Computed values

a stack of MoS2, WS2 and WS2 (bottom to top) in AbA BcB CbC stacking (sites lettered from the bottom, anions in capitals, strained to a common lattice) was studied in LDA (remark: not checked against measurements), where its lattice constant equals 3.127 Å, its potential step ΔV (upper minus lower vacuum) equals -39.9 mV and its 2D electric polarization along the upward surface normal equals -0.353 pC/m.
AbA/CaC/AcA/CbC/BcB-stacked 5-layer WS₂ (site order: bottom to top, uppercase = anion) was studied in rev-vdW-DF2 (remark: not checked against measurements), where its unit-cell parameter frozen at the single-layer value equals 3.170 Å, its interlayer binding energy Eb per interface equals 22.71 meV Å⁻², its potential step ΔV (upper minus lower vacuum) equals -0.1 mV and its 2D electric polarization along the upward surface normal equals -0.001 pC/m.
Within r2SCAN+rVV10, a MoSe₂/WSe₂/MoSe₂ trilayer with AbA BcB AbA stacking (bottom to top) (stacking sequence read from the bottom up, capital letters denote anions, lattice-matched by strain) (remark: not checked against measurements) is found to have a lattice constant of 3.303 Å, an in-plane biaxial strain of the MoSe₂ layer of 0.01 %, an in-plane biaxial strain of the WSe₂ layer of -0.02 %, an interlayer binding energy Eb per interface of 21.47 meV Å⁻², a potential step ΔV (upper minus lower vacuum) of 0.0 mV and a 2D electric polarization along the upward surface normal of 0.000 pC/m.
5-layer MoS₂ with AbA BaB AbA BaB AbA stacking (site order: bottom to top, uppercase = anion) was studied in optB86b-vdW (remark: not checked against measurements), where its unit-cell parameter frozen at the single-layer value equals 3.161 Å, its interlayer binding energy Eb per interface equals 25.34 meV Å⁻², its potential step ΔV (upper minus lower vacuum) equals 0.0 mV and its 2D electric polarization along the upward surface normal equals 0.000 pC/m.
Within r2SCAN+rVV10, a parallel bilayer of SnS2 on GaS sliding from AbbA BcA to AbbA CaB stacking (sites lettered from the bottom, anions in capitals, strained to a common lattice) (remark: not checked against measurements) is found to have a lattice constant of 3.612 Å, an in-plane biaxial strain of the GaS layer of 1.01 %, an in-plane biaxial strain of the SnS₂ layer of -1.17 %, a change in the electrostatic potential offset (upper vacuum plateau minus lower) of 31.8 mV, a switchable vertical polarization in 2D (half the absolute difference in areal dipole density between the two states) of 0.141 pC/m and an interlayer binding energy (in AbbA BcA stacking) of 15.39 meV/Å².
Within LDA, a bilayer of α-In2Se3 (fourfold side down) on α-In2Se3 (fourfold side up) sliding from AcBbA BcCaB to AcBbA CaAbC stacking (at -2% biaxial strain, sites lettered from the bottom, anions in capitals) (remark: not checked against measurements; a layer's own planes slip at some shifts, so it may keep its form only by symmetry) is found to have an in-plane lattice constant held at that of the equally strained single layer of 3.902 Å, a change in the electrostatic potential offset (upper vacuum plateau minus lower) of 39.3 mV, a switchable vertical polarization in 2D (half the absolute difference in areal dipole density between the two states) of 0.174 pC/m and a maximum lateral force per unit area during interlayer sliding of 317 MPa.
Within PBEsol, an α-In₂Se₃-type Ga₂Se₃ monolayer (relaxed from a polar start, fourfold metal below and sixfold above) (remark: not checked against measurements) is found to have a lattice constant of 3.771 Å, a thickness between the outermost atomic planes of 6.30 Å, a height of the middle anion above the metals' mean of 0.378 Å, a 2D electric polarization along the upward surface normal of -10.42 pC/m and an out-of-plane electrostatic potential difference Δφ, vacuum above minus below of -1.177 V.
a bilayer of MoSSe (Se-Mo-S from the bottom) on MoSSe (S-Mo-Se from the bottom) sliding from AbA BaB to AbA CbC stacking (site order: bottom to top, uppercase = anion) was studied in rev-vdW-DF2 (remark: not checked against measurements), where its unit-cell parameter frozen at the single-layer value equals 3.228 Å.
Within r2SCAN+rVV10, a 5-layer stack of H-MoTe2 in AbA BcB CaC AbA BcB stacking (site order: bottom to top, uppercase = anion) is found to have a unit-cell parameter frozen at the single-layer value of 3.536 Å.
Within optB86b-vdW, a bilayer of WSSe (S-W-Se from the bottom) on MoSSe (Se-Mo-S from the bottom) sliding from AbA BcB to AbA CaC stacking (sites lettered from the bottom, anions in capitals, strained to a common lattice) (remark: not checked against measurements) is found to have a lattice constant of 3.229 Å, a change in the electrostatic potential offset (upper vacuum plateau minus lower) of 140.0 mV and a switchable vertical polarization in 2D (half the absolute difference in areal dipole density between the two states) of 0.620 pC/m.
Within LDA, an α-In₂Se₃-type Ga₂S₃ monolayer (εxx = εyy = -1%, geometry optimized from a polar structure, bottom metal CN = 4, top metal CN = 6) (remark: not checked against measurements) is found to have a lattice constant of 3.519 Å, a thickness between the outermost atomic planes of 5.91 Å, a height of the middle anion above the metals' mean of 0.331 Å, a 2D electric polarization along the upward surface normal of -13.61 pC/m, an out-of-plane electrostatic potential difference Δφ, vacuum above minus below of -1.537 V and a mean in-plane 2D stress (positive if tensile) of -1.62 N/m.
CuInP₂S₆-type monolayer CuInP₂S₆ (biaxial strain: -2%, relaxed, initial structure: polar, dipole: up) was studied in LDA (remark: not checked against measurements), where its lattice constant equals 5.866 Å, its thickness between the outermost atomic planes equals 3.36 Å, its 2D electric polarization along the upward surface normal equals 3.510 pC/m, its out-of-plane electrostatic potential difference Δφ, vacuum above minus below equals 0.396 V and its mean in-plane 2D stress (positive if tensile) equals -2.35 N/m.